DFT results

At the r²SCAN ΔSCF on r²SCAN+rVV10 geometries level, a C atom (in C9H21HfO3; bonded to 3 H and C; one of 6 alike) of the adsorbed product of the step O-H* + Hf(OiPr)4 → O-Hf(OiPr)3* + iPrOH on (101) face of alpha-cristobalite SiO₂ carrying 4.9 hydroxyls per square nanometre as single silanols (at a coverage of 0.61/nm²) (remark: not checked against measurements; the product may have lower forms) shows a core-level C 1s binding-energy shift (relative to C bonded to 3 H and C in gaseous Hf(OiPr)4) of 0.07 eV, an initial-state part of the C 1s shift (relative to C bonded to 3 H and C in gaseous Hf(OiPr)4) of 0.54 eV and a final-state (screening) part of the C 1s shift (relative to C bonded to 3 H and C in gaseous Hf(OiPr)4) of -0.47 eV. At the PBEsol ΔSCF on r²SCAN+rVV10 geometries level, a C atom (bonded to H and 2 C; one of 3 alike) of intact adsorbed pyridine on hydroxyl-covered monoclinic HfO₂(-111) with OH densities of 2.3 nm⁻² (terminal) and 2.3 nm⁻² (bridging) (at a coverage of 0.76/nm²) (remark: not checked against measurements) shows a core-level C 1s binding-energy shift (relative to C bonded to H and 2 C in gaseous pyridine, 1.39 and 1.39 Å from its heavy neighbours) of 0.00 eV. According to r²SCAN ΔSCF on r²SCAN+rVV10 geometries, a C atom (bonded to 3 C, and to 2 Ru of the surface) of intact adsorbed benzaldehyde on Ru(0001) surface with a 1/4 ML p(2×2) oxygen adlayer in hcp hollow sites (at a coverage of 0.99/nm²) (remark: not checked against measurements; a bond of the surface opens) has a core-level C 1s binding-energy shift (relative to C bonded to 3 C in gaseous benzaldehyde, after adding the adsorbate-free surface's work function) of -1.22 eV, an initial-state part of the C 1s shift (relative to C bonded to 3 C in gaseous benzaldehyde, after adding the adsorbate-free surface's work function) of 1.74 eV and a final-state (screening) part of the C 1s shift (relative to C bonded to 3 C in gaseous benzaldehyde, after adding the adsorbate-free surface's work function) of -2.96 eV. At the HSE06 ΔSCF on r²SCAN+rVV10 geometries level, a C atom (bonded to 3 H and O; one of 4 alike) of intact adsorbed Hf(OMe)4 on Si(100)-(2×1):H,OH with one of each on every dimer and all OH along the same edge of the row (at a coverage of 0.85/nm²) (remark: not checked against measurements) shows a C 1s binding energy shift relative to C bonded to 3 H and O in gas-phase Hf(OMe)4 of -1.14 eV. According to PBEsol ΔSCF on r²SCAN geometries, a carbon substitutional on oxygen (C_O) in alpha-aluminum oxide (R-3c) (charge +2, atom: C with 2 O at 1.54 to 1.60 Å and 3 Al at 2.02 to 2.14 Å, part of the defect) (remark: such values missed their lab check; less sure, as charge may have moved towards the hole) has a C 1s core-level binding energy shift relative to substitutional C on the Al site in charge state +1 of -4.51 eV. According to r²SCAN ΔSCF on r²SCAN+rVV10 geometries, a C atom (bonded to 3 H and Al) of intact adsorbed AlMe2(OiPr) on pristine Mo(110) (at a coverage of 0.89/nm²) (remark: not checked against measurements; at best metastable, as a reacted form is lower) has a C 1s binding energy shift relative to C bonded to 3 H and Al in gas-phase dimethylaluminum isopropoxide, after adding the work function of the adsorbate-free surface of -1.44 eV, an initial-state part of the C 1s shift (relative to C bonded to 3 H and Al in gaseous AlMe2(OiPr), after adding the adsorbate-free surface's work function) of 0.57 eV and a final-state (screening) part of the C 1s shift (relative to C bonded to 3 H and Al in gaseous AlMe2(OiPr), after adding the adsorbate-free surface's work function) of -2.01 eV. According to RPBE ΔSCF on r²SCAN+rVV10 geometries, a C atom (bonded to H, C and 2 Co, and to Ir of the surface) of intact adsorbed dicobalt hexacarbonyl tert-butylacetylene on Ir(111), with a quarter layer of O in fcc hollows (2×2) (coverage 0.98 per nm²) (remark: not checked against measurements; at best metastable, as a reacted form is lower) has a core-level C 1s binding-energy shift (relative to C bonded to H, C and 2 Co in gaseous CCTBA, after adding the adsorbate-free surface's work function) of -0.25 eV. According to r²SCAN ΔSCF on r²SCAN+rVV10 geometries, a C atom (in C5HF6O2; bonded to H and 2 C) of reacted hexafluoroacetylacetone (enol) (split into C5HF6O2 (on Ga) and H (on O)) on a-InGaZnO₄ with OH coverage of 6.9 nm⁻² (at a coverage of 0.86/nm²) (remark: not checked against measurements; one small patch, and a learned potential made the glass; the surface is metastable, as it has a lower form; other products may be lower; less sure, as electrons probably drifted into a level that the hole pulls down) has a C 1s binding energy minus that of C attached to H and 2 C in gas-phase hexafluoroacetylacetone of -1.67 eV and a final-state (screening) part of the C 1s shift (relative to C bonded to H and 2 C in gaseous Hhfac) of -1.19 eV.